First-principles data

Compound  Space group  Functional  Remark  Magnetic moment per atom [μB/atom]
NbMn6Ge6  P6/mmm, no. 191  r²SCAN  the magnetic order is undecided  0.00
CsAgHgTe2  I-4m2, no. 119  r2SCAN+rVV10  -  0.00